Simulation summary

Q: What does r2SCAN give for Ta3Al (P63/mmc)?
A: The ρ is 13.47 g/cm3, the mean nearest-neighbour distance is 2.884 Å, the a is 5.812 Å, the c-axis length is 4.802 Å and the average Ta-site bond length (12 nearest neighbors) is 2.916 Å.